Calculated properties

Task: estimate the r2SCAN+rVV10 result for the anatase polymorph of TiO₂ with 1 O-site vacancy and substitution of 1 Ti by Be per 12 formula units (configuration: lowest energy found, stress: zero, space group: Cm, axes: ideal anatase with a ≤ b) (remark: not checked against measurements; includes local shifts around the defects).
Answer: site-averaged Ti polar displacement δa 0.000 Å, average polar shift of Ti in the b direction 0.064 Å, mean polar off-centring of titanium along the c axis 0.028 Å and polarization estimated from nominal ionic charges 8.4 μC/cm2